Crystal	System	Method	Remark	Result
amorphous Ga-Zn oxide (Ga:Zn = 1:2)	O atom (bonded to 5 Zn; to 4 Zn without the defect; 2.49 Å from the defect) at interstitial H (charge -1; as H on metal; nearest metals Zn at 1.6 Å, Zn at 1.7 Å, Zn at 2.0 Å, Zn at 2.7 Å and Zn at 3.4 Å)	LAK on r2SCAN geometries	such values missed their lab check; a learned potential made the glass; usually not the lowest form at this charge; the sign means little, as η is near 1	quadrupole coupling C_Q of ¹⁷O 1.20 MHz
a 2-atom W cluster on α-cristobalite SiO2(101) with 2.4 OSiMe3 and 2.4 OH per nm²	unreacted with the surface	rev-vdW-DF2	the same calculation in r2SCAN+rVV10 missed its lab check; may include a change of the surface itself; an atom lies within the surface; rests on an intact structure that is metastable against reacting with the surface	energy of the heaped or upright form less the flat-lying form -0.18 eV